Computed values

Crystal, System, Method, Remark, Scatter (1σ) of the core-level In 3d binding-energy shift (over 4 sites where that is In) [eV]
amorphous oxide with a metal composition of In:Ga:Zn = 2:1:2, nearest metal to an H on metal at interstitial H (charge -1), LAK ΔSCF on r2SCAN geometries, not checked against measurements; a learned potential made the glass; some sites aren't minima in HSE06; some sites include a lasting rearrangement of the glass; most sites probably have a lower form, 0.27